DFT results

Crystal, Symmetry, System, Method, Remark, Result
interstitial W atom inside a free-standing 2H-WS2 monolayer at +4% biaxial strain, -, -, r2SCAN+rVV10, not checked against measurements, "zero-charge defect formation energy, bcc tungsten metal reservoir 4.28 eV; E_f (q = 0, W-rich) 4.28 eV; E_f (q = 0, S-rich) 6.67 eV"
parallel bilayer of boron phosphide on MoS2 in AbA Ab stacking, -, "sites labeled bottom to top, uppercase for anions and lowercase for cations, strained to the same lattice parameter", r2SCAN+rVV10, not checked against measurements, energy relative to AbA Bc stacking 44.29 meV per unit cell; spacing of the atomic planes bounding the van der Waals gap 3.682 angstrom; electrostatic potential jump from the vacuum below to the vacuum above 111.9 mV
amorphous InGaZnO4 quenched at 3 K/ps, -, "Zn atom (bonded to 4 O; 3.51 Å from the defect) at an O vacancy holding one H (charge +1; as H on metal; the missing O was bonded to 1 Ga and 3 Zn; nearest metals Ga at 1.8 Å, Zn at 1.9 Å, Zn at 2.9 Å, Zn at 3.1 Å and Ga at 3.3 Å)", LAK on r2SCAN geometries, "such values missed their lab check; a learned potential made the glass; includes a lasting rearrangement of the glass; the sign means little, as η is near 1", ⁶⁷Zn quadrupolar coupling constant C_Q 17.0 MHz
amorphous gallium-zinc oxide (1:2 Ga:Zn), -, "H atom (neighbours Zn at 1.61 Å (which has 3 O), Zn at 1.68 Å (3 O); nearest O at 2.61 and 2.89 Å) at an O vacancy holding one H (charge 0; as H on metal; the missing O was bonded to 1 Ga and 3 Zn; nearest metals Ga at 2.0 Å, Zn at 2.0 Å, Zn at 2.3 Å, Zn at 2.6 Å and Ga at 3.5 Å)", HSE06 on r2SCAN geometries, a learned potential made the glass; this form is never the stable one in HSE06, integrated s spin density within the atom's PAW sphere 0.005 electrons
the aqueous cleavage of the Si-N bond of Si(NH2)2F-NHSiH3 (a cluster model of silicon nitride) by H3PO4 with H3O⁺, -, "3 further explicit waters, etchant at 1 mol/L, its parts already together, associative path", ωB97M-V/SMD//B3LYP-D4, "this method missed its lab check; in ωB97M-V/SMD it lies below a neighboring minimum, so is no barrier from that side", "Gibbs free energy of the first transition state (Si-O bond formation) relative to the separated reactants at 25 °C -16.8 kJ/mol; relative Gibbs energy of TS5 (H transfer, 25 °C, separated reactants = 0) -124.2 kJ/mol"
sinoite (disilicon dinitride oxide), -, "Zn_Si, charge 0, spin 1, about C1 symmetry, nucleus: O with 2 Si at 1.61 to 1.64 Å, 2.66 Å from the atom with the most spin", r2SCAN on HSE06 geometries, -, ¹⁷O NQCC -4.89 MHz; local spin population from Voronoi analysis 0.020 electrons
amorphous In-Ga-Zn oxide (In:Ga:Zn = 1:3:2), -, "Ga atom (bonded to 4 O; 3.96 Å from the defect) at an O vacancy holding two H (charge 0; as two H on metals; the missing O was bonded to 2 Ga and 1 Zn; nearest metals Ga at 1.7 Å, Zn at 2.0 Å, Ga at 2.0 Å, Ga at 3.1 Å and In at 3.4 Å)", r2SCAN, such values missed their lab check; a learned potential made the glass, ⁷¹Ga quadrupolar coupling constant C_Q 18.1 MHz; η (EFG) 0.43
second intermediate in the aqueous cleavage of the Si-Ge bond of Si(GeH3)(OH)2-GeH3 (a cluster model of SiGe) by HO2⁻ (keeping its O-O bond), -, "3 further explicit waters, etchant at 1 mol/L, associative path; at this point: with the bond broken and a new group on the center", B3LYP-D4/C-PCM, -, Si–Ge distance to the leaving group 4.647 angstrom
HZO, "Pc, #7", "Ge_Hf, polar orthorhombic phase, Hf and Zr in alternate (001) planes, charge +1, spin 1/2, about C1 symmetry, nucleus: Hf with 7 O at 2.01 to 2.60 Å, 2.6 Å from the atom with the most spin", HSE06, the isotropic part lacks core polarization, ¹⁷⁷Hf principal hyperfine coupling constant (smallest in magnitude) -6.38 MHz; principal component of A(¹⁷⁷Hf) with the second-largest magnitude -7.20 MHz; ¹⁷⁷Hf HFC principal value Aii (greatest in magnitude) -7.44 MHz
a shorted capacitor of tetragonal (P4mm) BaTiO3 (001) between SrO-ended SrRuO3(001) electrodes, -, "17 cation planes thick, ending in TiO2, cubic perovskite SrRuO3 strained to fit the film, abrupt single-domain model, with Al in place of all the outermost cations at its top interface, polarized toward the top interface", HSE06 band edges on the r2SCAN+rVV10 line-up, this method missed its lab check; sensitive to spin, Schottky barrier for electrons ΦBn (P away from the contact) 1.69 eV; EC − EF at the interface that the polarisation points towards 1.73 eV; p-type Schottky barrier with polarisation pointing away from the interface 1.64 eV; Φp (P pointing toward the interface) 1.60 eV
niobium-doped P6₃mc ZnO with 2.08% substitution on the zinc sublattice (8.8×10²⁰ dopant atoms/cm³), -, "periodic array of neutral dopants, at the undoped r2SCAN lattice, site symmetry m, no spin-orbit coupling", LAK on r2SCAN geometries, "not checked against measurements; another form is close in energy, and other methods may prefer it", mean energy of the second-lowest majority-spin Nb d level in the conduction band (above the valence band edge) 2.90 eV; bottom of the second-lowest majority-spin Nb d level in the conduction band (above the valence band edge) 2.83 eV; top of the second-lowest majority-spin Nb d level in the conduction band (above the valence band edge) 2.91 eV; filling of the second-lowest majority-spin Nb d level in the conduction band 20 %; share on Nb of the second-lowest majority-spin Nb d level in the conduction band 75 %
zinc-blende aluminum arsenide, -, "Ni_i, uncharged defects at 1E20/cm3, 300 K, relaxation-time approx.", r2SCAN + T-matrix and Boltzmann transport, this method missed its lab check, frequency below which phonons carry 50% of the heat 1.5 THz; phonon MFP Λ at κ_cum/κL = 50% 340 nm
clean GaAs(111)B-2×2, -, "reaction H2(g) → H* + H* (dissociative adsorption) at two atoms of one trimer (bare As and bare As), 1.66 nm² cell", r2SCAN+rVV10, not checked against measurements, ΔE_ads before reaction (negative if bound) -0.05 eV; reaction energy relative to the separated reactants 0.17 eV
isolated system of one neutral phosphorus atom and one neutral hafnium atom, -, "lowest state found, impact parameter b = 0, vs. Ecm", scalar-relativistic ωB97M-V, not checked against measurements, classical turning point at 1000 eV 0.567 angstrom; classical turning point at 3000 eV 0.3984 angstrom
zinc-blende SiGe, -, "C_i, an ordered alloy, charge -1, spin 1/2, about Cs symmetry, nucleus: Si with 4 Ge at 2.38 to 2.40 Å, 5.74 Å from the atom with the most spin, mean of 4 alike", PBEsol on HSE06 geometries, -, local spin population from Voronoi analysis 0.014 electrons
boron arsenide, "F-43m, #216", "anti-phase boundary on the (110) plane, laterally shifted from the ideal geometry, p = 10×10²⁰ cm⁻³", PBEsol on r2SCAN geometries, not checked against measurements, fault energy per unit area 275 mJ/m²
amorphous In2O3 (a-In2O3), -, "O atom (bonded to 3 In; 3.49 Å from the defect) at an O vacancy (charge 0; the missing O was bonded to 4 In; nearest metals In at 1.8 Å, In at 2.2 Å, In at 2.9 Å, In at 3.0 Å and In at 3.1 Å)", r2SCAN, such values missed their lab check; a learned potential made the glass; it may ionize in a larger cell; includes a lasting rearrangement of the glass, ¹⁷O NMR quadrupolar coupling parameter C_Q 5.25 MHz; η (EFG) 0.26
bare Ru(0001) compared with AlN(0001) (0.75 ML NH2 and 0.25 ML NH3 on the top-layer Al sites), -, "initial uptake of tricarbonyl(trimethylenemethane)ruthenium after the inhibitor butanal (100 Pa; a layer with a one-molecule gap in each cell wherever it stays), p_precursor = 10 Pa", transition-state theory on optB88-vdW//r2SCAN+rVV10 (no better than guessing on published processes), "r2SCAN+rVV10 missed its lab check on sticking probabilities; first steps on ideal surfaces, not a film's selectivity; this approach missed its lab check on selectivity; uptake on AlN is rough; uptake on Ru(0001) is rough", log10(R_Ru(0001)/R_AlN) for uptake at 150 °C 12.8; log10(R_Ru(0001)/R_AlN) for uptake at 250 °C 10.3; log10(R_Ru(0001)/R_AlN) for uptake at 350 °C 8.6
a single Ru adatom on W(110) with Cu in a quarter of its top layer, -, -, r2SCAN+rVV10, the added element's arrangement is assumed, "dTS(ad–W), shortest, lowest-barrier hop 2.26 angstrom; height h at the TS of the most favorable hop, above the top atom of the clean surface 1.70 angstrom; net Bader charge at the saddle point of the lowest-energy hopping path -0.44 e; unsigned Hirshfeld spin moment of the adatom in the transition state for the easiest hop 0.57 μB"
reaction [Cd(H2O)7]²⁺ + C6H4O2²⁻ ⇌ [Cd(C6H4O2)(H2O)3] + 4 H2O in aqueous solution, -, "ligand, in any protonation state: catecholate", LC-ωPBE-D3(BJ)/SMD//B3LYP-D4 with no outer waters, the same calculation in ωB97M-V/SMD missed its lab check; the method's mean absolute error on like measurements is 8.8 log units, log K for binding at 25 °C 24.4
a free-standing (0001) film of 4 cation layers cut from hexagonal (P-3m1) La2O3, -, "indexed on a 3.9 × 3.9 × 6.1 Å cell, 2×2 cell, with 7 H2O taken up on each face per 53 Å² cell", r2SCAN+rVV10, "not checked against measurements; the film left that phase as it relaxed, and what it became depends on the search; the phase may yet survive in DFT", "d_1,2 (cation layers numbered from the surface, mean of both surfaces) 3.409 angstrom; d_2,3 (cation layers numbered from the surface, mean of both surfaces) 3.131 angstrom"
O vacancy with added Cl near the amorphous Al2O3/amorphous In3GaZn2O8 interface, -, "d_int = 0.4 Å (in a-In3GaZn2O8, from interface #1)", HISS, one site in one model; a lower structure may be missing; not checked against measurements, "defect passivation energy, Cl2 molecule reference, mid-gap Fermi level of amorphous In3GaZn2O8 (negative = energy released) -0.41 eV; ΔE of the reaction defect + HCl → passivated defect + 1/2 H2 at EF = midgap of amorphous In3GaZn2O8 (ΔE < 0 exothermic) 0.61 eV"
the reaction H2* + Cl* → HCl* + H* on Rh(111) precovered with 6.0 I per nm², -, 1.01 nm² cell, rev-vdW-DF2, DFT didn't follow the whole path, "H–H distance at the transition state (breaking bond) 0.76 angstrom; H-Cl bond length in the transition state (forming bond) 2.26 angstrom; ν‡ (magnitude of the imaginary frequency, fixed slab) 311 cm⁻¹; transition-state net Bader charge of the adsorbate -0.51 e; ZPE correction to Ea,fwd 0.00 eV"
4-layer stack of H-MoTe2 in AbA BaB AcA CaC stacking, -, "site order: bottom to top, uppercase = anion", HSE06 on r2SCAN+rVV10 geometries, not checked against measurements, CBM weight on layer 1 from the bottom 23 %; CBM weight on layer 2 from the bottom 42 %; CBM weight on layer 3 from the bottom 25 %; CBM weight on layer 4 from the bottom 10 %